Computed values

formula; system; method; remark; Pt 4f7/2 XPS peak position on a Fermi-referenced binding-energy scale calibrated with one measured line [eV]; Pt 4f7/2 BE shift from the substrate signal [eV]
bare Pt(111) surface; "surface Pt atom (bonded to 9 Pt, and to C of the adsorbate; 0.1 Å above the adsorbate-free surface's top heavy atom; one of 3 alike) beside the adsorbed product of the step Ru(dmbd)(CO)3 → Ru(dmbd)(CO)2* + CO* (dmbd = 2,3-dimethylbutadiene), adsorption density 0.94 nm⁻²"; PBEsol ΔSCF on r²SCAN+rVV10 geometries; "its lab check passed, but had no case like this; the program warned about the relaxation's electronic state; the product may have lower forms"; 71.16; 0.10